Calculated properties

## NiPdSi2 in P4/nmm, NSP calculation
r2SCAN results
shear elastic modulus: 53 GPa
elastic modulus: 144 GPa

## Cr2Os3O10 in P42/mnm
r2SCAN+U results
shear elastic modulus: 100 GPa
elastic modulus: 265 GPa